DFT results

crystal  symmetry  system  method  remark  result
magnesium gold fluoride (MgAu2F8)  C2/m  (001) surface, terminated by AuF4 over Mg  r²SCAN+rVV10  -  surface energy γ 0.20 J m-2
4H-silicon carbide  -  defect pair of F replacing C and the C vacancy  HSE06  -  acceptor ionization energy (0/−1) 2.20 eV; E_CBM - E(0/−1) 0.94 eV
ruthenium chromium germanide (Ru2CrGe)  Fm-3m  (111) surface, terminated by a half layer of Ge over Ru  r2SCAN  -  magnetic moment within the atomic spheres of the uppermost Cr atoms 2.36 μ_B
bismuth telluride iodide (BiTeI)  P21/m  N replacing Te  r²SCAN+rVV10 with HSE06 band edges  further charges may be stable  acceptor ionization energy (0/−1) 0.07 eV; E_CBM - E(0/−1) 1.66 eV
manganese metagermanate (MnGeO3)  C2/c  (110) surface, terminated by O over Mn  r²SCAN+U  -  magnetic moment within the atomic spheres of the uppermost Mn atoms 3.99 μ_B
Bi3InSn2Se8  C2/m  Sn vacancy, in the growth that favours it most  r²SCAN+rVV10 with HSE06 band edges  further charges may be stable  formation energy ΔEf with the Fermi level at the center of the bandgap 1.39 eV
2H delafossite silver aluminum oxide  -  -  r2SCAN  -  shortest Al–O bond length 1.92 Å; shortest Ag–O bond length 2.11 Å
monoclinic gallia  -  defect pair of N replacing O and interstitial H  HSE06  -  pair binding energy (positive = bound) for N_{O}⁺² + H_{i}⁺¹ ⇌ (N_{O}–H_{i})⁺³ -0.57 eV; pair binding energy (positive = bound) for N_{O}⁺¹ + H_{i}⁺¹ ⇌ (N_{O}–H_{i})⁺² -0.23 eV; pair binding energy (positive = bound) for N_{O}⁻¹ + H_{i}⁺¹ ⇌ (N_{O}–H_{i})⁰ 1.53 eV